First-principles data

Crystal  System  Functional  Remark  Result
clean CoSi2(111) terminated by a Si-Co-Si trilayer  tetrakis(dimethylamido)hafnium adsorbed, simulation cell cross-section 1.10 nm²  transition-state theory on rev-vdW-DF2//r2SCAN+rVV10  not checked against measurements  Arrhenius parameter Ea of molecular desorption at 250 °C 2.95 eV; 150 °C rate constant for desorption as the intact molecule, as log10(k/s⁻¹) -10.3; 250 °C rate constant for desorption as the intact molecule, as log10(k/s⁻¹) -3.5; 350 °C rate constant for desorption as the intact molecule, as log10(k/s⁻¹) 1.0; 450 °C rate constant for desorption as the intact molecule, as log10(k/s⁻¹) 4.3
antiparallel bilayer of HfS2 on H-MoTe2 in AbA CbA stacking  stacking notation starts at the bottom, capitals mark anions, common in-plane lattice imposed on the layers  rev-vdW-DF2  not checked against measurements; rough, as the gap is nearly or fully closed  calculated E_gap 0.03 eV